crystal	system	theory	lattice thermal conductivity κL of an individual 100 nm crystallite along the a axis [W m⁻¹ K⁻¹]	intragrain lattice thermal conductivity along b for a grain size of 100 nm [W m⁻¹ K⁻¹]	lattice thermal conductivity κL of an individual 100 nm crystallite along the c axis [W m⁻¹ K⁻¹]
beta-cuprous aluminum tetrachloride	at T = 300 K	r2SCAN+rVV10	0.42	0.40	0.55